C7H5N in C2/c; r²SCAN+rVV10 shifted to the HSE06 gap; refractive index at 589 nm (at 15° from c): 1.52; refractive index at 589 nm (at 14° from a): 1.87; refractive index at 589 nm (along b): 2.27